Simulation summary

a tunnelling model on r2SCAN (VASP, relaxed) run on indium impurity occupying silicon site 1 in plane 2, surrounded by 4 Si, at an amorphous Ti0.33Si0.67 contact on silicon (sample 3) finished: log10 of the specific contact resistance in Ω cm² = -9.13